Simulation summary

compound	space group	system	method	remark	result
MgNaSb (101) surface	P4/nmm, #129	11.8 Å thick film	DFT-PBEsol	-	electron affinity χ 4.15 eV
ZrAuInTe₃ (010) surface	Cmcm, #63	7.5 Å thick film	SG4	doubtful: it includes the strain energy of another functional's geometry	γ_surf 0.11 J m-2
GaIn₅P₄As₂	P3m1, #156	neutral interstitial H, 36 atoms per supercell	DFT-r2SCAN	-	maximum host-atom displacement Δr_max 0.476 angstrom
Rh₂V₃	I4/mmm, #139	-	DFT-HSE06	-	calculated bandgap 0.00 eV
Al₄AgYGe₂ (101̄0) surface	R3̄m, #166	4.9 Å thick film	DFT (LDA)	-	vacuum work function 4.52 eV
Zr₂Sc₂O₇ (110) surface	C2/m, #12	15.8 Å thick film	r2SCAN+rVV10	-	ionization potential 7.09 eV
Mo₂La₂C₃ (010) surface	C2/m, #12	8.6 Å thick film	DFT-r2SCAN	-	γ_surf 1.60 J m-2
ZnCd₂SeTe₂ (100) surface	I4̄m2, #119	4.4 Å thick film	DFT-HSE06	-	calculated bandgap 2.61 eV